formula	symmetry	theory	result
Bi1 Ca2 Rh3	No. 166	r²SCAN	partial DOS of Ca 3d states at EF per eV and Ca atom 0.14; partial DOS of Rh 4d states at EF per eV and Rh atom 0.68; partial DOS of Bi 6s states at EF per eV and Bi atom 0.020; partial DOS of Bi 6p states at EF per eV and Bi atom 0.33
Sr2MgAu2Zn	Ibam	r²SCAN	Au–Zn nearest-neighbor distance 2.72 Å; Mg–Au nearest-neighbor distance 2.77 Å; Sr–Au nearest-neighbor distance 3.23 Å
Ba2SiTe4	P21/m	r²SCAN+rVV10 shifted to the HSE06 gap	refractive index at 589 nm nearly normal to the bc plane 2.83; refractive index along the b axis at 589 nm 2.86; refractive index at 9° from [001] at a wavelength of 589 nm 2.91
Al5 Ga1 Pd6	No. 71	r²SCAN	ρλ along the worst axis 9.35 ×10⁻¹⁶ Ω m²